Relaxed structures from a DFT study of Co(CH2CHCH2)(CO)3 adsorbed on Si-terminated CoSi2(111) precovered with 8.1 Cl per nm²

They can include metastable forms and reference structures, such as a clean host or a free molecule. Learned potentials proposed many of the starting structures, and made any amorphous part.

A slab (C6Cl12Co49H5O3Si96), relaxed in rev-vdW-DF2 with the first 72 atoms held:
171
Lattice="13.1029 0 0 -6.5515 11.3475 0 0 0 32.5" pbc="T T F"
Si 4.368 0 6
Si 10.919 0 6
Si 1.092 1.891 6
Si 7.643 1.891 6
Si -2.184 3.783 6
Si 4.368 3.783 6
Si 1.092 5.674 6
Si 7.643 5.674 6
Si -2.184 7.565 6
Si 4.368 7.565 6
Si -5.46 9.456 6
Si 1.092 9.456 6
Co 2.184 0 6.772
Co 8.735 0 6.772
Co -1.092 1.891 6.772
Co 5.46 1.891 6.772
Co 2.184 3.783 6.772
Co 8.735 3.783 6.772
Co -1.092 5.674 6.772
Co 5.459 5.674 6.772
Co -4.368 7.565 6.772
Co 2.184 7.565 6.772
Co -1.092 9.456 6.772
Co 5.459 9.456 6.772
Si 0 0 7.544
Si 6.551 0 7.544
Si 3.276 1.891 7.544
Si 9.827 1.891 7.544
Si 0 3.783 7.544
Si 6.551 3.783 7.544
Si -3.276 5.674 7.544
Si 3.276 5.674 7.544
Si 0 7.565 7.544
Si 6.551 7.565 7.544
Si -3.276 9.456 7.544
Si 3.276 9.456 7.544
Si 2.184 0 9.088
Si 8.735 0 9.088
Si -1.092 1.891 9.088
Si 5.46 1.891 9.088
Si 2.184 3.783 9.088
Si 8.735 3.783 9.088
Si -1.092 5.674 9.088
Si 5.459 5.674 9.088
Si -4.368 7.565 9.088
Si 2.184 7.565 9.088
Si -1.092 9.456 9.088
Si 5.459 9.456 9.088
Co 0 0 9.861
Co 6.551 0 9.861
Co 3.276 1.891 9.861
Co 9.827 1.891 9.861
Co 0 3.783 9.861
Co 6.551 3.783 9.861
Co -3.276 5.674 9.861
Co 3.276 5.674 9.861
Co 0 7.565 9.861
Co 6.551 7.565 9.861
Co -3.276 9.456 9.861
Co 3.276 9.456 9.861
Si 4.368 0 10.633
Si 10.919 0 10.633
Si 1.092 1.891 10.633
Si 7.643 1.891 10.633
Si -2.184 3.783 10.633
Si 4.368 3.783 10.633
Si 1.092 5.674 10.633
Si 7.643 5.674 10.633
Si -2.184 7.565 10.633
Si 4.368 7.565 10.633
Si -5.46 9.456 10.633
Si 1.092 9.456 10.633
Si 0.001 0.001 12.135
Si 6.552 0.001 12.135
Si 3.277 1.892 12.135
Si 9.828 1.893 12.135
Si 0.001 3.784 12.135
Si 6.552 3.784 12.135
Si -3.275 5.675 12.135
Si 3.277 5.675 12.135
Si 0.001 7.566 12.135
Si 6.552 7.567 12.135
Si -3.275 9.458 12.135
Si 3.277 9.457 12.135
Co 4.373 0.009 13.018
Co 10.925 0.009 13.018
Co 1.098 1.901 13.017
Co 7.649 1.901 13.018
Co -2.178 3.792 13.018
Co 4.374 3.792 13.017
Co 1.097 5.683 13.018
Co 7.649 5.684 13.017
Co -2.179 7.574 13.017
Co 4.373 7.575 13.019
Co -5.454 9.466 13.018
Co 1.097 9.465 13.018
Si 5.459 1.889 13.549
Si 12.01 1.889 13.548
Si 2.184 3.781 13.547
Si 8.734 3.781 13.547
Si -1.093 5.672 13.548
Si 5.458 5.672 13.549
Si 2.183 7.563 13.549
Si 8.734 7.564 13.547
Si -1.093 9.454 13.548
Si 5.458 9.454 13.549
Si -4.368 11.346 13.549
Si 2.183 11.345 13.547
Si 0.657 1.137 15.293
Si 7.208 1.137 15.294
Si 3.934 3.029 15.295
Si 10.484 3.028 15.293
Si 0.658 4.92 15.293
Si 7.208 4.92 15.294
Si -2.619 6.811 15.294
Si 3.933 6.812 15.297
Si 0.656 8.701 15.295
Si 7.208 8.704 15.296
Si -2.619 10.594 15.296
Si 3.932 10.593 15.295
Co 5.016 1.121 15.612
Co 11.566 1.121 15.611
Co 1.741 3.011 15.607
Co 8.291 3.012 15.61
Co -1.537 4.903 15.61
Co 5.016 4.904 15.611
Co 1.739 6.794 15.61
Co 8.289 6.795 15.608
Co -1.537 8.685 15.609
Co 5.015 8.687 15.612
Co -4.813 10.578 15.611
Co 1.738 10.575 15.607
Si 2.827 1.114 16.631
Si 9.377 1.111 16.622
Si -0.446 3.005 16.617
Si 6.104 3.005 16.631
Si 2.827 4.895 16.63
Si 9.377 4.897 16.619
Si -0.45 6.786 16.63
Si 6.103 6.787 16.631
Si -3.725 8.679 16.63
Si 2.825 8.678 16.631
Si -0.449 10.568 16.631
Si 6.102 10.571 16.632
Cl 9.386 1.128 18.691
Cl 2.853 1.159 18.695
Cl 6.133 3.049 18.697
Cl -0.389 3.061 18.688
Cl 2.849 4.941 18.69
Cl 9.398 4.963 18.69
Cl -0.429 6.828 18.695
Cl 6.131 6.832 18.695
Cl -3.699 8.719 18.69
Cl 2.848 8.715 18.694
Cl -0.427 10.607 18.694
Cl 6.125 10.62 18.697
H 10.544 3.046 20.432
C 10.507 2.967 21.519
O 0.981 5.057 21.562
O -2.952 7.095 21.579
H -0.611 2.117 21.707
H 8.668 4.098 21.72
C -0.11 4.865 21.878
C -2.477 6.093 21.888
C 11.615 2.48 22.246
C 9.473 3.59 22.253
Co -1.765 4.565 22.432
H 11.48 2.076 23.25
H 9.226 3.243 23.258
C -1.683 4.712 24.224
O -1.601 4.862 25.363

A slab (C6Cl12Co49H5O3Si96), relaxed in rev-vdW-DF2 with the first 72 atoms held:
171
Lattice="13.1029 0 0 -6.5515 11.3475 0 0 0 32.5" pbc="T T F"
Si 4.368 0 6
Si 10.919 0 6
Si 1.092 1.891 6
Si 7.643 1.891 6
Si -2.184 3.783 6
Si 4.368 3.783 6
Si 1.092 5.674 6
Si 7.643 5.674 6
Si -2.184 7.565 6
Si 4.368 7.565 6
Si -5.46 9.456 6
Si 1.092 9.456 6
Co 2.184 0 6.772
Co 8.735 0 6.772
Co -1.092 1.891 6.772
Co 5.46 1.891 6.772
Co 2.184 3.783 6.772
Co 8.735 3.783 6.772
Co -1.092 5.674 6.772
Co 5.459 5.674 6.772
Co -4.368 7.565 6.772
Co 2.184 7.565 6.772
Co -1.092 9.456 6.772
Co 5.459 9.456 6.772
Si 0 0 7.544
Si 6.551 0 7.544
Si 3.276 1.891 7.544
Si 9.827 1.891 7.544
Si 0 3.783 7.544
Si 6.551 3.783 7.544
Si -3.276 5.674 7.544
Si 3.276 5.674 7.544
Si 0 7.565 7.544
Si 6.551 7.565 7.544
Si -3.276 9.456 7.544
Si 3.276 9.456 7.544
Si 2.184 0 9.088
Si 8.735 0 9.088
Si -1.092 1.891 9.088
Si 5.46 1.891 9.088
Si 2.184 3.783 9.088
Si 8.735 3.783 9.088
Si -1.092 5.674 9.088
Si 5.459 5.674 9.088
Si -4.368 7.565 9.088
Si 2.184 7.565 9.088
Si -1.092 9.456 9.088
Si 5.459 9.456 9.088
Co 0 0 9.861
Co 6.551 0 9.861
Co 3.276 1.891 9.861
Co 9.827 1.891 9.861
Co 0 3.783 9.861
Co 6.551 3.783 9.861
Co -3.276 5.674 9.861
Co 3.276 5.674 9.861
Co 0 7.565 9.861
Co 6.551 7.565 9.861
Co -3.276 9.456 9.861
Co 3.276 9.456 9.861
Si 4.368 0 10.633
Si 10.919 0 10.633
Si 1.092 1.891 10.633
Si 7.643 1.891 10.633
Si -2.184 3.783 10.633
Si 4.368 3.783 10.633
Si 1.092 5.674 10.633
Si 7.643 5.674 10.633
Si -2.184 7.565 10.633
Si 4.368 7.565 10.633
Si -5.46 9.456 10.633
Si 1.092 9.456 10.633
Si 0.001 0.001 12.135
Si 6.552 0.002 12.135
Si 3.277 1.893 12.135
Si 9.828 1.893 12.135
Si 0.001 3.784 12.135
Si 6.553 3.784 12.135
Si -3.274 5.675 12.135
Si 3.277 5.675 12.135
Si 0.001 7.567 12.135
Si 6.553 7.567 12.135
Si -3.275 9.458 12.135
Si 3.277 9.458 12.135
Co 4.374 0.01 13.018
Co 10.925 0.009 13.017
Co 1.098 1.901 13.018
Co 7.649 1.901 13.018
Co -2.178 3.793 13.017
Co 4.374 3.792 13.018
Co 1.098 5.684 13.018
Co 7.65 5.683 13.017
Co -2.178 7.575 13.018
Co 4.374 7.575 13.019
Co -5.454 9.466 13.018
Co 1.097 9.466 13.018
Si -1.093 1.89 13.547
Si 5.459 1.89 13.548
Si 2.183 3.781 13.549
Si 8.735 3.781 13.548
Si -1.092 5.672 13.548
Si 5.459 5.672 13.547
Si -4.368 7.563 13.548
Si 2.183 7.564 13.548
Si -1.093 9.455 13.549
Si 5.459 9.454 13.55
Si -4.368 11.346 13.548
Si 2.183 11.346 13.548
Si 0.658 1.14 15.293
Si 7.209 1.138 15.296
Si 3.933 3.029 15.296
Si 10.485 3.031 15.295
Si 0.658 4.921 15.296
Si 7.21 4.919 15.294
Si -2.618 6.812 15.295
Si 3.934 6.811 15.294
Si 0.656 8.704 15.295
Si 7.211 8.702 15.294
Si -2.618 10.595 15.295
Si 3.933 10.595 15.293
Co 5.015 1.121 15.61
Co 11.567 1.122 15.607
Co 1.741 3.014 15.611
Co 8.292 3.012 15.611
Co -1.535 4.905 15.61
Co 5.016 4.903 15.608
Co 1.74 6.796 15.61
Co 8.292 6.794 15.609
Co -1.537 8.687 15.611
Co 5.016 8.687 15.615
Co -4.812 10.578 15.61
Co 1.74 10.578 15.609
Si 2.827 1.114 16.631
Si 9.38 1.114 16.629
Si -0.448 3.006 16.629
Si 6.104 3.005 16.631
Si 2.829 4.898 16.63
Si 9.38 4.896 16.631
Si -0.448 6.788 16.631
Si 6.105 6.786 16.622
Si -3.725 8.679 16.63
Si 2.827 8.68 16.622
Si -0.449 10.57 16.632
Si 6.104 10.573 16.617
Cl 2.852 1.159 18.695
Cl 9.41 1.154 18.695
Cl 6.13 3.043 18.694
Cl -0.425 3.05 18.689
Cl 2.857 4.947 18.696
Cl 9.409 4.935 18.694
Cl -0.423 6.833 18.695
Cl 6.144 6.803 18.691
Cl -3.707 8.723 18.697
Cl 2.83 8.73 18.694
Cl -0.417 10.615 18.692
Cl 6.136 10.653 18.688
H 5.072 8.755 20.433
C 5.135 8.694 21.52
O 11.844 1.497 21.56
O 1.472 10.611 21.573
H 6.919 9.917 21.668
H 3.199 7.749 21.762
C 11.424 0.472 21.876
C 2.572 10.475 21.885
C 6.152 9.377 22.224
C 4.067 8.162 22.277
Co 4.243 10.261 22.431
H 6.435 9.058 23.228
H 4.244 7.778 23.283
C 4.173 10.416 24.223
O 4.094 10.569 25.361

A slab (C6Cl12Co49H5O3Si96), relaxed in rev-vdW-DF2 with the first 72 atoms held:
171
Lattice="13.1029 0 0 -6.5515 11.3475 0 0 0 32.5" pbc="T T F"
Si 4.368 0 6
Si 10.919 0 6
Si 1.092 1.891 6
Si 7.643 1.891 6
Si -2.184 3.783 6
Si 4.368 3.783 6
Si 1.092 5.674 6
Si 7.643 5.674 6
Si -2.184 7.565 6
Si 4.368 7.565 6
Si -5.46 9.456 6
Si 1.092 9.456 6
Co 2.184 0 6.772
Co 8.735 0 6.772
Co -1.092 1.891 6.772
Co 5.46 1.891 6.772
Co 2.184 3.783 6.772
Co 8.735 3.783 6.772
Co -1.092 5.674 6.772
Co 5.459 5.674 6.772
Co -4.368 7.565 6.772
Co 2.184 7.565 6.772
Co -1.092 9.456 6.772
Co 5.459 9.456 6.772
Si 0 0 7.544
Si 6.551 0 7.544
Si 3.276 1.891 7.544
Si 9.827 1.891 7.544
Si 0 3.783 7.544
Si 6.551 3.783 7.544
Si -3.276 5.674 7.544
Si 3.276 5.674 7.544
Si 0 7.565 7.544
Si 6.551 7.565 7.544
Si -3.276 9.456 7.544
Si 3.276 9.456 7.544
Si 2.184 0 9.088
Si 8.735 0 9.088
Si -1.092 1.891 9.088
Si 5.46 1.891 9.088
Si 2.184 3.783 9.088
Si 8.735 3.783 9.088
Si -1.092 5.674 9.088
Si 5.459 5.674 9.088
Si -4.368 7.565 9.088
Si 2.184 7.565 9.088
Si -1.092 9.456 9.088
Si 5.459 9.456 9.088
Co 0 0 9.861
Co 6.551 0 9.861
Co 3.276 1.891 9.861
Co 9.827 1.891 9.861
Co 0 3.783 9.861
Co 6.551 3.783 9.861
Co -3.276 5.674 9.861
Co 3.276 5.674 9.861
Co 0 7.565 9.861
Co 6.551 7.565 9.861
Co -3.276 9.456 9.861
Co 3.276 9.456 9.861
Si 4.368 0 10.633
Si 10.919 0 10.633
Si 1.092 1.891 10.633
Si 7.643 1.891 10.633
Si -2.184 3.783 10.633
Si 4.368 3.783 10.633
Si 1.092 5.674 10.633
Si 7.643 5.674 10.633
Si -2.184 7.565 10.633
Si 4.368 7.565 10.633
Si -5.46 9.456 10.633
Si 1.092 9.456 10.633
Si 0 0.002 12.135
Si 6.553 0.001 12.135
Si 3.277 1.893 12.135
Si 9.828 1.892 12.135
Si 0.001 3.784 12.135
Si 6.552 3.783 12.135
Si -3.275 5.675 12.135
Si 3.277 5.675 12.135
Si 0.001 7.566 12.135
Si 6.552 7.566 12.135
Si -3.275 9.457 12.135
Si 3.277 9.457 12.135
Co 4.373 0.009 13.018
Co 10.924 0.01 13.018
Co 1.097 1.901 13.017
Co 7.649 1.9 13.018
Co -2.178 3.792 13.018
Co 4.373 3.791 13.019
Co 1.098 5.683 13.018
Co 7.649 5.683 13.018
Co -2.178 7.574 13.017
Co 4.374 7.574 13.018
Co -5.455 9.466 13.017
Co 1.098 9.465 13.018
Si 2.182 -0.001 13.547
Si 5.458 1.889 13.549
Si 12.01 1.889 13.548
Si 2.183 3.78 13.549
Si 8.734 3.78 13.547
Si -1.092 5.671 13.548
Si 5.458 5.672 13.549
Si 2.184 7.563 13.549
Si 8.734 7.563 13.546
Si -1.092 9.454 13.548
Si 5.458 9.455 13.549
Si 2.183 11.345 13.549
Si 0.656 1.139 15.295
Si 7.207 1.135 15.296
Si 3.933 3.028 15.297
Si 10.483 3.029 15.294
Si 0.657 4.92 15.295
Si 7.207 4.918 15.293
Si -2.619 6.811 15.292
Si 3.934 6.811 15.296
Si 0.658 8.702 15.294
Si 7.208 8.702 15.293
Si -2.619 10.594 15.294
Si 3.933 10.594 15.296
Co 5.014 1.12 15.611
Co 11.566 1.122 15.611
Co 1.739 3.013 15.612
Co 8.29 3.01 15.607
Co -1.537 4.904 15.612
Co 5.016 4.903 15.612
Co 1.741 6.794 15.61
Co 8.29 6.793 15.608
Co -1.536 8.684 15.61
Co 5.015 8.686 15.611
Co -4.814 10.578 15.606
Co 1.739 10.576 15.611
Si 2.825 1.112 16.631
Si 9.377 1.113 16.631
Si -0.45 3.005 16.632
Si 6.103 3.003 16.631
Si 2.827 4.896 16.632
Si 9.376 4.895 16.621
Si -0.448 6.788 16.623
Si 6.105 6.786 16.631
Si -3.726 8.68 16.614
Si 2.827 8.678 16.632
Si -0.45 10.567 16.631
Si 6.103 10.571 16.63
Cl 2.854 1.149 18.694
Cl 9.402 1.153 18.694
Cl 6.125 3.042 18.695
Cl -0.426 3.05 18.696
Cl 2.855 4.938 18.695
Cl 9.39 4.913 18.692
Cl -0.401 6.83 18.694
Cl 6.134 6.837 18.696
Cl -3.712 8.742 18.685
Cl 2.858 8.722 18.695
Cl -0.432 10.61 18.695
Cl 6.131 10.611 18.692
H -2.644 6.872 20.478
C -2.654 6.788 21.566
O 6.817 8.798 21.555
O -2.381 10.9 21.588
H 8.47 5.909 21.662
H -0.844 7.947 21.853
C 7.906 8.633 21.89
C -2.846 9.897 21.912
C 9.319 6.277 22.241
C -1.661 7.419 22.348
Co -3.544 8.365 22.463
H 9.417 5.866 23.247
H -1.447 7.064 23.357
C -3.661 8.508 24.254
O -3.758 8.657 25.392

A slab (C6Cl12Co49H5O3Si96), relaxed in rev-vdW-DF2 with the first 72 atoms held:
171
Lattice="13.1029 0 0 -6.5515 11.3475 0 0 0 32.5" pbc="T T F"
Si 4.368 0 6
Si 10.919 0 6
Si 1.092 1.891 6
Si 7.643 1.891 6
Si -2.184 3.783 6
Si 4.368 3.783 6
Si 1.092 5.674 6
Si 7.643 5.674 6
Si -2.184 7.565 6
Si 4.368 7.565 6
Si -5.46 9.456 6
Si 1.092 9.456 6
Co 2.184 0 6.772
Co 8.735 0 6.772
Co -1.092 1.891 6.772
Co 5.46 1.891 6.772
Co 2.184 3.783 6.772
Co 8.735 3.783 6.772
Co -1.092 5.674 6.772
Co 5.459 5.674 6.772
Co -4.368 7.565 6.772
Co 2.184 7.565 6.772
Co -1.092 9.456 6.772
Co 5.459 9.456 6.772
Si 0 0 7.544
Si 6.551 0 7.544
Si 3.276 1.891 7.544
Si 9.827 1.891 7.544
Si 0 3.783 7.544
Si 6.551 3.783 7.544
Si -3.276 5.674 7.544
Si 3.276 5.674 7.544
Si 0 7.565 7.544
Si 6.551 7.565 7.544
Si -3.276 9.456 7.544
Si 3.276 9.456 7.544
Si 2.184 0 9.088
Si 8.735 0 9.088
Si -1.092 1.891 9.088
Si 5.46 1.891 9.088
Si 2.184 3.783 9.088
Si 8.735 3.783 9.088
Si -1.092 5.674 9.088
Si 5.459 5.674 9.088
Si -4.368 7.565 9.088
Si 2.184 7.565 9.088
Si -1.092 9.456 9.088
Si 5.459 9.456 9.088
Co 0 0 9.861
Co 6.551 0 9.861
Co 3.276 1.891 9.861
Co 9.827 1.891 9.861
Co 0 3.783 9.861
Co 6.551 3.783 9.861
Co -3.276 5.674 9.861
Co 3.276 5.674 9.861
Co 0 7.565 9.861
Co 6.551 7.565 9.861
Co -3.276 9.456 9.861
Co 3.276 9.456 9.861
Si 4.368 0 10.633
Si 10.919 0 10.633
Si 1.092 1.891 10.633
Si 7.643 1.891 10.633
Si -2.184 3.783 10.633
Si 4.368 3.783 10.633
Si 1.092 5.674 10.633
Si 7.643 5.674 10.633
Si -2.184 7.565 10.633
Si 4.368 7.565 10.633
Si -5.46 9.456 10.633
Si 1.092 9.456 10.633
Si 0.001 0.001 12.135
Si 6.552 0.001 12.135
Si 3.276 1.893 12.135
Si 9.828 1.893 12.135
Si 0 3.784 12.135
Si 6.552 3.784 12.135
Si -3.276 5.675 12.135
Si 3.276 5.675 12.135
Si 0.001 7.566 12.135
Si 6.552 7.566 12.135
Si -3.275 9.458 12.135
Si 3.276 9.457 12.135
Co 4.373 0.01 13.018
Co 10.924 0.009 13.018
Co 1.097 1.901 13.017
Co 7.648 1.901 13.017
Co -2.179 3.792 13.017
Co 4.373 3.792 13.018
Co 1.097 5.683 13.018
Co 7.648 5.684 13.018
Co -2.179 7.575 13.017
Co 4.373 7.575 13.018
Co -5.454 9.466 13.018
Co 1.097 9.466 13.018
Si 5.458 1.89 13.549
Si 12.01 1.889 13.548
Si 2.183 3.781 13.547
Si 8.733 3.781 13.548
Si -1.094 5.673 13.547
Si 5.458 5.672 13.549
Si 2.183 7.563 13.549
Si 8.734 7.563 13.549
Si -1.093 9.455 13.548
Si 5.459 9.454 13.548
Si -4.369 11.345 13.548
Si 2.182 11.346 13.547
Si 0.657 1.137 15.293
Si 7.207 1.138 15.294
Si 3.933 3.03 15.296
Si 10.482 3.03 15.292
Si 0.657 4.921 15.293
Si 7.207 4.921 15.295
Si -2.619 6.812 15.295
Si 3.933 6.812 15.296
Si 0.656 8.702 15.295
Si 7.209 8.702 15.295
Si -2.619 10.594 15.295
Si 3.932 10.593 15.294
Co 5.014 1.121 15.611
Co 11.565 1.121 15.613
Co 1.74 3.012 15.607
Co 8.289 3.013 15.61
Co -1.538 4.904 15.607
Co 5.014 4.904 15.611
Co 1.74 6.795 15.611
Co 8.29 6.795 15.612
Co -1.537 8.687 15.61
Co 5.015 8.687 15.61
Co -4.812 10.577 15.611
Co 1.738 10.577 15.608
Si 2.825 1.113 16.63
Si 9.376 1.115 16.62
Si -0.449 3.007 16.615
Si 6.102 3.005 16.632
Si 2.826 4.896 16.631
Si 9.378 4.895 16.63
Si -0.449 6.787 16.629
Si 6.102 6.787 16.631
Si -3.725 8.678 16.632
Si 2.826 8.679 16.63
Si -0.45 10.57 16.63
Si 6.103 10.571 16.625
Cl 2.844 1.164 18.695
Cl 9.373 1.153 18.691
Cl 6.122 3.049 18.695
Cl -0.411 3.075 18.685
Cl 2.848 4.933 18.694
Cl 9.412 4.936 18.695
Cl -0.427 6.83 18.691
Cl 6.127 6.828 18.695
Cl -3.696 8.717 18.696
Cl 2.853 8.726 18.695
Cl -0.428 10.612 18.694
Cl 6.136 10.597 18.697
H 11.59 1.238 20.478
O -1.643 5.377 21.543
C 11.495 1.219 21.565
H 9.761 2.518 21.618
O 2.103 3.002 21.591
H 0.283 0.21 21.894
C 1 2.916 21.911
C -1.253 4.347 21.878
C 10.487 1.964 22.215
C 12.519 0.671 22.37
Co -0.68 2.776 22.457
H 10.162 1.692 23.22
H 12.297 0.323 23.38
C -0.623 2.961 24.247
O -0.547 3.127 25.384
